PBEsol run on Cd2 Mg2 S1 Se3 (P3m1, No. 156), +2% (11-20) biaxial strain, out-of-plane dimension fixed (remark: doubtful) finished: average electronic part of the relative permittivity = 5.793, directionally averaged long-wavelength refractive index = 2.407